Simulation summary

Formula, Functional, Remark, Hopping diffusion barrier in the easiest direction [eV]
single Bi atom adsorbed on Pd(111), DFT (PBEsol), the same calculation in r2SCAN+rVV10 missed its lab check on barriers, 0.119